GGA-PBE predicts that AlInBPAs2 (C2221) has a calculated Eg of 0.50 eV.
DFT-LDA predicts that monoclinic GaIn5As6(0 1 0) surface (Cm) (d_slab = 13.0 Å) has a calculated Eg of 0.44 eV.